Computed values

DFT-PBE run on Ti2Zr3N5 (R-3m), neutral Va(N) (site 1 of 3), 40-site supercell finished: avg. 1NN radial relaxation around the defect (+ outward, − inward) = 0.069 angstrom, maximum change in position of a host atom = 0.103 angstrom